DFT results

| Compound | System | Functional | Energy relative to the unstrained structure [meV atom⁻¹] | in-plane uniaxial stress (+ tensile, − compressive) [N/m] |
|---|---|---|---|---|
| Bi3 Sb1 Te6 | 2D sheet, uniaxial Δa/a0 = +2% at fixed transverse dimensions, with a the shortest lattice vector | PET-MAD-S 1.6+D3(BJ) (machine-learned potential) | 1.899 | 0.915 |